Simulation summary

With DD-r²SCANH with spin-orbit coupling, we obtain for Mg7Zn2As2Te6 (P-3m1) a lowest direct band-to-band transition energy minus band gap in DD-r2SCANH of 0.20 eV.

With hybrid DFT (HSE06), we obtain for M'-type GdTaO4 a calculated band gap of 5.67 eV.

With DFT (r2SCAN), we obtain for Sc4Nb2C5 (P-3m1, #164) a G-modulus of 97 GPa and an E of 241 GPa.

With DFT (r2SCAN), we obtain for LiAlB8 (Pmn21) a bulk modulus B_0 of 160 GPa.

With DFT-LDA, we obtain for Ba5Hf12N18(0001) surface (P-31m, #162) a surface energy σ of 0.78 J m⁻².

Calculations on NiSnP2S6(10-14) surface (R3, #146) with r²SCAN+rVV10 yield a surface energy σ of 0.21 J m⁻².

Calculations on OsC3O3F2 (P31) with DFT (r2SCAN) yield an atomic volume of 20.1 Å3/atom.

With hybrid DFT (HSE06), we obtain for K2MgO2 (Ibam, #72) a calculated lowest direct bandgap of 4.55 eV, a volumetric mass density of 2.63 g/cm3 and a ΔE vs. competing phases of 1 meV/atom.

With DFT (r2SCAN), we obtain for Co3Be2Si(10-12) surface (P-3m1, #164) (no spin) an electron work function of 4.97 eV.

With DFT (r2SCAN), we obtain for BaCa4O5 (R-3m, #166) an atomic volume of 15.1 Å3/atom.

Calculations on SnGeTeS (R3m) with hybrid DFT (HSE06) yield a calculated lowest direct bandgap of 0.66 eV and a calculated electronic band gap E_g with SOC included of 0.48 eV.

With DFT (r2SCAN), we obtain for Zr3Cu4Sn4 (I-42m) a ΔH_f of -0.32 eV per atom.